| Crystal | Symmetry | Case | Theory | Néel temperature by the fit to orders [K] |
|---|---|---|---|---|
| F1 Fe3 Ni1 O5 | P2<sub>1</sub>, no. 4 | - | r2SCAN+U fit to orders, Monte Carlo | 650 |
| cesium cobalt oxide (Cs<sub>2</sub>Co<sub>2</sub>O<sub>5</sub>) | P-3c1, no. 165 | transition: Néel | r2SCAN fit to orders, Monte Carlo | 885 |